First-principles data

compound & symmetry & case & theory & cell volume per atom [Å^3/atom] \\
\hline
trigonal Hg1 Mg2 Te6 Zn3 & P3m1, #156 & - & LDA & 30 \\
tetragonal Ag1 Ga2 Li1 S4 & I-42m, #121 & biaxial ε∥ = +2.4%, (001) plane & HSE06 & 21 \\